Formula	Case	Functional	Mean bond length from Sb to the ligand's phenolic O [Å]	Mean antimony–oxygen distance for coordinated OH⁻ [Å]	Mean antimony–oxygen distance for inner-sphere water ligands [Å]	Number of solute–H···OH₂ hydrogen bonds to the outer waters	Hydrogen-bond number N_HB (donor: outer waters, acceptor: solute)
[Sb(C₆H₄O₂)(OH)(H₂O)](aq)	seesaw, singlet, ligand bound by 2 phenolic O; ligand, in any protonation state: catecholate	B3LYP-D4/C-PCM with 12 explicit outer waters	2.091	2.022	2.423	3	5